Relaxed structures from a DFT study of interstitial V at the perfect screw dislocation in Si (Fd-3m)

They can include metastable forms and reference structures, such as a clean host or a free molecule. Learned potentials proposed many of the starting structures, and made any amorphous part.

The defect in the dipole's cell (Si576V, net moment 5 μB), relaxed in r2SCAN:
577
Lattice="20.3435 -18.8596 1.9249 19.8426 18.8596 -1.9245 0 0 15.3992" pbc="T T T"
Si 28.855 9.877 -0.863
Si 13.28 8.964 -0.695
Si 26.629 9.103 -0.674
Si 13.277 6.608 -0.622
Si 26.607 6.757 -0.649
Si 15.499 9.772 -0.562
Si 15.497 12.132 -0.553
Si 24.407 13.013 -0.555
Si 24.402 5.936 -0.468
Si 19.967 9.033 -0.48
Si 22.187 9.842 -0.507
Si 22.186 12.2 -0.476
Si 17.718 12.93 -0.461
Si 17.758 5.865 -0.446
Si 19.972 6.677 -0.421
Si 17.701 15.286 -0.356
Si 17.789 3.512 -0.297
Si 24.378 3.582 -0.3
Si 19.913 16.101 -0.318
Si 22.189 2.761 -0.239
Si 19.858 18.454 -0.093
Si 26.665 -0.358 0.043
Si 15.737 0.356 -0.016
Si 22.277 0.407 -0.033
Si 39.057 0.383 -0.038
Si 13.573 -0.459 0.057
Si 5.604 0.439 0.07
Si 28.785 0.565 0.292
Si 32.245 2.698 0.346
Si 5.499 2.783 0.341
Si 34.484 3.477 0.25
Si 24.642 -3.506 0.407
Si 13.505 -2.817 0.368
Si 26.862 -2.69 0.549
Si 7.727 3.506 0.6
Si 11.3 -6.019 0.739
Si 11.318 -3.701 0.656
Si 7.712 5.881 0.698
Si 29.14 -6.67 0.836
Si 9.925 6.65 1.049
Si 29.968 6.764 1.007
Si 9.923 9.014 0.967
Si 29.997 9.1 1.014
Si 9.037 -6.641 1.095
Si 31.354 -5.894 1.168
Si 12.157 9.761 1.184
Si 31.342 -3.516 1.251
Si 27.728 6.038 1.261
Si 25.527 9.867 1.295
Si 25.534 12.228 1.331
Si 6.766 -2.667 1.385
Si 12.208 2.672 1.354
Si 27.673 3.72 1.379
Si 14.406 5.839 1.351
Si 16.628 6.637 1.448
Si 16.623 8.992 1.38
Si 23.304 9.069 1.411
Si 18.842 9.8 1.439
Si 14.378 12.907 1.357
Si 4.546 -3.485 1.499
Si 33.573 -2.782 1.468
Si 14.427 3.481 1.504
Si 21.09 5.9 1.519
Si 23.305 6.713 1.467
Si 18.836 12.156 1.461
Si 21.054 12.964 1.466
Si 10.291 -0.554 1.608
Si 25.515 2.802 1.618
Si 21.032 15.318 1.582
Si 33.466 -0.43 1.711
Si 18.902 2.728 1.673
Si 21.106 3.545 1.675
Si 35.699 0.358 1.841
Si 23.332 -0.386 1.946
Si 12.409 0.348 1.891
Si 2.205 0.414 1.877
Si 18.986 0.377 1.927
Si 25.495 0.437 1.882
Si 16.781 -0.44 1.969
Si 6.685 -0.341 2.018
Si 19.126 -16.124 2.095
Si 35.639 2.704 2.133
Si 21.35 -15.31 2.153
Si 21.276 -3.547 2.219
Si 16.831 -2.792 2.196
Si 21.346 -12.957 2.312
Si 19.085 -6.709 2.34
Si 14.62 -3.596 2.299
Si 23.486 -2.729 2.269
Si 4.365 3.572 2.257
Si 14.646 -13.028 2.444
Si 16.873 -12.228 2.35
Si 23.565 -12.153 2.396
Si 16.869 -9.87 2.418
Si 23.563 -9.795 2.435
Si 19.092 -9.065 2.375
Si 14.631 -5.95 2.427
Si 21.303 -5.901 2.352
Si 25.787 -6.631 2.515
Si 10.154 -2.774 2.525
Si 31.147 3.486 2.537
Si 12.407 -9.091 2.642
Si 25.782 -8.986 2.574
Si 12.416 -6.744 2.646
Si 28.037 -3.494 2.585
Si 8.823 2.865 2.646
Si 28.024 -5.863 2.7
Si 28.799 0.572 2.824
Si 31.149 5.846 2.78
Si 8.715 0.56 2.928
Si 11.057 5.845 3.043
Si 28.879 9.852 2.992
Si 32.503 -6.746 3.09
Si 7.923 -5.847 3.085
Si 7.942 -3.483 3.177
Si 30.248 -2.766 3.206
Si 28.913 2.873 3.154
Si 11.066 3.478 3.185
Si 13.28 6.631 3.233
Si 26.643 6.738 3.242
Si 13.273 8.993 3.16
Si 26.647 9.092 3.202
Si 15.503 9.764 3.285
Si 22.181 9.838 3.345
Si 15.502 12.115 3.29
Si 24.399 13.004 3.289
Si 34.716 -3.597 3.376
Si 17.749 5.863 3.403
Si 24.427 5.934 3.391
Si 19.966 6.673 3.429
Si 19.962 9.03 3.37
Si 22.179 12.196 3.374
Si 17.716 12.93 3.389
Si 36.93 -2.793 3.504
Si 3.398 -2.72 3.475
Si 15.561 2.691 3.491
Si 17.704 15.286 3.495
Si 19.914 16.1 3.535
Si 22.241 2.764 3.62
Si 17.774 3.507 3.556
Si 24.448 3.579 3.55
Si 36.896 -0.439 3.707
Si 26.773 -0.337 3.743
Si 3.251 -0.379 3.794
Si 15.606 0.348 3.843
Si 32.507 0.342 3.786
Si 39.1 0.379 3.782
Si 19.853 18.45 3.779
Si 13.381 -0.468 3.94
Si 20.103 -0.409 3.88
Si 5.416 0.431 3.885
Si 22.294 0.412 3.864
Si 22.497 -16.095 4.049
Si 18.022 -15.348 4.062
Si 17.951 -3.578 4.135
Si 20.162 -2.762 4.116
Si 30.384 -0.546 4.125
Si 34.554 3.482 4.149
Si 18.004 -12.994 4.25
Si 20.225 -12.186 4.247
Si 13.491 -2.812 4.218
Si 5.485 2.791 4.182
Si 24.688 -12.935 4.322
Si 20.218 -9.829 4.301
Si 22.441 -9.022 4.345
Si 15.753 -6.737 4.338
Si 22.436 -6.663 4.3
Si 17.971 -5.933 4.261
Si 24.637 -3.49 4.252
Si 13.534 -12.252 4.436
Si 15.754 -9.094 4.364
Si 24.659 -5.853 4.397
Si 26.857 -2.667 4.369
Si 32.351 2.661 4.355
Si 26.91 -12.153 4.499
Si 13.535 -9.898 4.513
Si 26.909 -9.798 4.515
Si 11.259 -3.532 4.471
Si 7.665 3.682 4.481
Si 11.264 -5.907 4.575
Si 7.67 6.001 4.562
Si 29.144 -6.689 4.688
Si 29.137 -9.047 4.762
Si 30.033 6.615 4.806
Si 9.926 9.02 4.819
Si 30.025 8.989 4.833
Si 9.921 6.662 4.894
Si 9.043 -6.65 4.955
Si 31.396 -6.023 5.004
Si 31.412 -3.703 5.066
Si 27.804 5.893 5.108
Si 12.154 9.769 5.062
Si 25.52 9.88 5.14
Si 6.771 -2.698 5.216
Si 12.212 2.641 5.233
Si 27.856 3.525 5.231
Si 14.402 5.827 5.199
Si 16.619 8.994 5.236
Si 25.522 12.232 5.183
Si 14.394 12.866 5.212
Si 4.547 -3.5 5.34
Si 33.616 -2.852 5.312
Si 16.623 6.636 5.301
Si 23.306 6.708 5.313
Si 23.304 9.066 5.261
Si 18.84 9.801 5.289
Si 18.837 12.158 5.312
Si 21.056 12.97 5.316
Si 8.695 0.527 5.449
Si 14.427 3.463 5.357
Si 21.089 5.902 5.366
Si 21.039 15.326 5.434
Si 18.908 2.729 5.515
Si 25.615 2.786 5.465
Si 21.12 3.547 5.516
Si 33.714 -0.504 5.576
Si 6.574 -0.372 5.729
Si 35.868 0.339 5.689
Si 25.703 0.438 5.7
Si 16.779 -0.444 5.771
Si 23.472 -0.375 5.79
Si 2.213 0.411 5.775
Si 18.969 0.377 5.751
Si 19.192 -16.128 5.937
Si 12.301 0.315 5.885
Si 21.398 -15.315 5.996
Si 16.824 -2.795 6.036
Si 35.769 2.688 5.958
Si 14.614 -3.606 6.144
Si 21.291 -3.535 6.073
Si 23.507 -2.719 6.126
Si 4.38 3.572 6.111
Si 21.355 -12.961 6.159
Si 16.887 -12.221 6.208
Si 23.574 -12.157 6.244
Si 19.098 -9.057 6.229
Si 19.092 -6.701 6.194
Si 21.312 -5.892 6.204
Si 14.668 -13.027 6.313
Si 16.877 -9.864 6.273
Si 23.566 -9.801 6.283
Si 14.629 -5.962 6.269
Si 25.792 -9.018 6.418
Si 12.406 -6.746 6.449
Si 25.786 -6.655 6.358
Si 28.013 -3.501 6.405
Si 8.823 2.751 6.353
Si 12.405 -9.105 6.465
Si 28.011 -5.869 6.542
Si 10.162 -2.89 6.516
Si 31.21 3.404 6.507
Si 30.375 -0.56 6.656
Si 31.165 5.779 6.675
Si 10.266 -0.584 6.785
Si 28.901 9.766 6.821
Si 7.914 -5.867 6.943
Si 30.265 -2.875 6.909
Si 11.039 5.841 6.886
Si 32.5 -6.737 6.988
Si 11.027 3.473 7.007
Si 26.647 6.723 7.025
Si 13.278 8.961 7.008
Si 26.65 9.071 7.016
Si 7.914 -3.499 7.056
Si 13.274 6.606 7.078
Si 15.499 9.763 7.147
Si 24.401 13.014 7.145
Si 34.743 -3.658 7.218
Si 28.966 2.753 7.19
Si 24.436 5.919 7.227
Si 19.962 9.036 7.22
Si 22.182 9.845 7.191
Si 15.502 12.118 7.164
Si 22.18 12.204 7.224
Si 17.719 12.922 7.245
Si 3.412 -2.72 7.321
Si 15.573 2.697 7.344
Si 17.753 5.869 7.253
Si 19.969 6.679 7.276
Si 36.937 -2.809 7.364
Si 17.78 3.515 7.399
Si 24.483 3.564 7.381
Si 17.706 15.276 7.354
Si 19.915 16.097 7.389
Si 32.488 0.225 7.45
Si 22.257 2.761 7.455
Si 36.914 -0.46 7.603
Si 19.866 18.449 7.618
Si 3.378 -0.376 7.66
Si 20.084 -0.41 7.704
Si 26.688 -0.377 7.74
Si 15.732 0.354 7.683
Si 22.293 0.407 7.664
Si 39.097 0.372 7.655
Si 13.568 -0.465 7.757
Si 5.601 0.442 7.772
Si 22.52 -16.094 7.908
Si 18.111 -15.34 7.899
Si 34.698 3.465 7.931
Si 17.942 -3.575 7.981
Si 20.154 -2.761 7.961
Si 28.805 0.539 8.046
Si 5.492 2.785 8.04
Si 18.02 -12.991 8.103
Si 20.236 -12.182 8.097
Si 17.963 -5.932 8.11
Si 24.646 -3.51 8.104
Si 13.501 -2.825 8.068
Si 24.694 -12.933 8.18
Si 20.225 -9.828 8.15
Si 15.749 -9.1 8.218
Si 22.445 -9.023 8.194
Si 15.743 -6.741 8.19
Si 22.437 -6.668 8.15
Si 24.66 -5.867 8.244
Si 26.868 -2.704 8.243
Si 32.6 2.48 8.211
Si 13.53 -12.259 8.295
Si 7.722 3.506 8.3
Si 26.906 -12.132 8.397
Si 13.522 -9.891 8.363
Si 26.907 -9.782 8.393
Si 11.301 -6.034 8.435
Si 11.315 -3.714 8.354
Si 7.711 5.881 8.398
Si 29.139 -6.677 8.534
Si 29.141 -9.04 8.614
Si 9.924 6.649 8.75
Si 30.011 6.561 8.714
Si 9.921 9.013 8.669
Si 30.038 8.958 8.707
Si 9.058 -6.717 8.787
Si 31.354 -5.914 8.868
Si 31.356 -3.543 8.946
Si 12.156 9.757 8.889
Si 27.725 6.013 8.965
Si 25.531 9.854 8.976
Si 25.536 12.218 9.019
Si 33.627 -2.931 9.138
Si 6.759 -2.66 9.086
Si 12.202 2.671 9.053
Si 27.762 3.701 9.066
V 30.461 3.905 9.086
Si 14.403 5.838 9.052
Si 23.307 6.706 9.147
Si 16.619 8.994 9.092
Si 23.305 9.064 9.1
Si 18.838 9.801 9.142
Si 14.38 12.893 9.081
Si 4.54 -3.483 9.201
Si 14.42 3.48 9.202
Si 21.09 5.898 9.209
Si 16.625 6.638 9.151
Si 18.833 12.155 9.169
Si 21.05 12.965 9.169
Si 10.286 -0.557 9.306
Si 25.584 2.768 9.332
Si 21.111 3.541 9.346
Si 21.028 15.318 9.291
Si 33.573 -0.63 9.352
Si 18.904 2.725 9.356
Si 35.752 0.324 9.518
Si 23.339 -0.389 9.645
Si 12.404 0.346 9.589
Si 2.209 0.413 9.584
Si 18.984 0.375 9.62
Si 25.513 0.41 9.583
Si 16.778 -0.443 9.666
Si 6.679 -0.336 9.722
Si 19.237 -16.133 9.786
Si 21.425 -15.307 9.848
Si 35.847 2.686 9.784
Si 21.278 -3.548 9.918
Si 16.828 -2.798 9.894
Si 21.359 -12.954 10.012
Si 19.087 -6.709 10.041
Si 14.616 -3.605 9.998
Si 23.49 -2.732 9.967
Si 4.372 3.573 9.969
Si 16.883 -12.231 10.065
Si 23.573 -12.149 10.095
Si 16.875 -9.874 10.124
Si 23.568 -9.792 10.135
Si 19.097 -9.065 10.078
Si 14.625 -5.963 10.128
Si 21.305 -5.902 10.051
Si 14.661 -13.049 10.163
Si 25.789 -6.63 10.215
Si 10.152 -2.779 10.219
Si 12.409 -9.114 10.339
Si 25.786 -8.985 10.275
Si 12.408 -6.761 10.345
Si 28.035 -3.495 10.282
Si 8.817 2.865 10.349
Si 28.025 -5.864 10.399
Si 8.713 0.56 10.629
Si 28.788 0.589 10.562
Si 28.871 9.839 10.643
Si 32.572 2.496 10.707
Si 11.057 5.845 10.744
Si 31.129 5.879 10.741
Si 32.503 -6.751 10.797
Si 7.926 -5.863 10.755
Si 7.942 -3.496 10.861
Si 30.248 -2.77 10.889
Si 11.062 3.478 10.885
Si 13.28 6.63 10.935
Si 26.617 6.736 10.932
Si 13.272 8.993 10.864
Si 26.639 9.089 10.888
Si 15.5 9.77 11
Si 22.182 9.836 11.036
Si 15.495 12.125 11.018
Si 24.403 13 10.98
Si 34.719 -3.614 11.111
Si 28.786 2.87 11.058
Si 17.749 5.86 11.1
Si 24.406 5.93 11.079
Si 19.966 6.671 11.12
Si 19.963 9.027 11.067
Si 22.182 12.193 11.069
Si 17.713 12.933 11.098
Si 36.93 -2.801 11.215
Si 3.394 -2.719 11.179
Si 15.56 2.689 11.184
Si 17.774 3.504 11.243
Si 24.415 3.575 11.213
Si 17.694 15.29 11.211
Si 19.906 16.101 11.246
Si 32.551 0.224 11.278
Si 22.214 2.758 11.293
Si 36.896 -0.448 11.417
Si 3.246 -0.379 11.504
Si 26.766 -0.344 11.468
Si 15.604 0.347 11.54
Si 39.098 0.374 11.493
Si 19.838 18.452 11.495
Si 13.38 -0.469 11.637
Si 20.097 -0.414 11.574
Si 5.411 0.436 11.591
Si 22.285 0.408 11.555
Si 34.567 3.452 11.628
Si 18.168 -15.349 11.744
Si 22.509 -16.097 11.771
Si 17.948 -3.582 11.833
Si 20.159 -2.766 11.813
Si 30.405 -0.544 11.786
Si 30.903 3.672 11.752
Si 13.489 -2.813 11.915
Si 5.48 2.794 11.896
Si 18.026 -13 11.954
Si 24.691 -12.933 12.024
Si 20.239 -12.181 11.95
Si 20.225 -9.826 12.002
Si 22.446 -9.021 12.046
Si 15.749 -6.742 12.039
Si 22.437 -6.663 12.001
Si 17.968 -5.938 11.96
Si 24.636 -3.492 11.953
Si 15.747 -9.101 12.067
Si 24.659 -5.854 12.097
Si 26.857 -2.672 12.074
Si 13.507 -12.262 12.157
Si 26.912 -12.151 12.201
Si 13.523 -9.903 12.219
Si 26.91 -9.796 12.216
Si 11.256 -3.533 12.166
Si 7.663 3.683 12.188
Si 11.259 -5.907 12.267
Si 7.671 6.002 12.264
Si 29.143 -6.682 12.39
Si 29.138 -9.042 12.463
Si 9.927 9.025 12.519
Si 9.039 -6.66 12.62
Si 9.922 6.666 12.594
Si 29.922 6.815 12.569
Si 29.971 9.136 12.556
Si 31.394 -6.012 12.704
Si 31.399 -3.688 12.765
Si 27.735 5.932 12.83
Si 12.155 9.779 12.763
Si 25.514 9.883 12.831
Si 6.772 -2.697 12.902
Si 12.216 2.641 12.931
Si 14.405 5.825 12.899
Si 16.623 8.989 12.938
Si 25.521 12.234 12.876
Si 14.37 12.93 12.92
Si 4.551 -3.503 13.036
Si 33.576 -2.774 13.005
Si 27.615 3.558 12.981
Si 16.627 6.631 13.001
Si 23.291 6.71 13.005
Si 23.3 9.067 12.953
Si 18.844 9.798 12.989
Si 18.841 12.156 13.012
Si 21.061 12.966 13.015
Si 8.697 0.528 13.149
Si 14.433 3.463 13.056
Si 21.079 5.901 13.061
Si 21.043 15.323 13.133
Si 18.896 2.727 13.204
Si 25.445 2.784 13.181
Si 21.101 3.547 13.199
Si 33.647 -0.388 13.254
Si 6.576 -0.372 13.424
Si 18.966 0.375 13.447
Si 25.665 0.441 13.405
Si 35.831 0.352 13.382
Si 16.778 -0.443 13.468
Si 23.447 -0.383 13.489
Si 2.202 0.411 13.485
Si 12.304 0.316 13.584
Si 35.585 2.688 13.623
Si 19.195 -16.135 13.678
Si 21.398 -15.319 13.723
Si 16.824 -2.793 13.734
Si 14.614 -3.6 13.842
Si 21.283 -3.542 13.772
Si 23.498 -2.725 13.826
Si 4.368 3.572 13.827
Si 21.359 -12.964 13.864
Si 16.875 -12.238 13.907
Si 23.576 -12.157 13.947
Si 19.092 -9.065 13.928
Si 19.087 -6.708 13.894
Si 21.307 -5.898 13.904
Si 14.65 -13.062 13.996
Si 16.87 -9.877 13.971
Si 23.566 -9.801 13.985
Si 14.629 -5.953 13.967
Si 25.792 -9.017 14.119
Si 12.404 -6.727 14.147
Si 25.784 -6.654 14.059
Si 28.003 -3.497 14.112
Si 8.829 2.752 14.054
Si 12.39 -9.081 14.166
Si 28.008 -5.865 14.245
Si 10.164 -2.888 14.213
Si 30.845 3.731 14.191
Si 30.354 -0.548 14.313
Si 31.06 6.035 14.426
Si 10.268 -0.582 14.485
Si 7.91 -5.858 14.619
Si 30.248 -2.859 14.608
Si 11.042 5.842 14.585
Si 32.496 -6.723 14.689
Si 7.914 -3.495 14.74
Si 11.034 3.474 14.707
Si 34.692 -3.565 14.938
Si 28.77 2.831 14.903
Si 3.417 -2.723 15.018
Si 15.58 2.698 15.046
Si 36.911 -2.782 15.069
Si 32.39 0.369 15.145
Si 36.865 -0.431 15.314
Si 3.38 -0.379 15.358
Si 20.074 -0.413 15.405
Si 22.503 -16.095 15.636
Si 17.984 -15.349 15.589
Si 17.94 -3.574 15.681
Si 20.15 -2.763 15.661
Si 18.007 -12.999 15.799
Si 20.227 -12.19 15.794
Si 20.218 -9.834 15.849
Si 17.962 -5.93 15.809
Si 24.693 -12.933 15.884
Si 15.745 -9.09 15.911
Si 22.44 -9.027 15.893
Si 15.743 -6.733 15.887
Si 22.434 -6.669 15.85
Si 24.657 -5.865 15.944
Si 13.498 -12.238 15.984
Si 26.906 -12.131 16.099
Si 13.516 -9.872 16.054
Si 26.908 -9.78 16.093
Si 29.142 -9.035 16.315
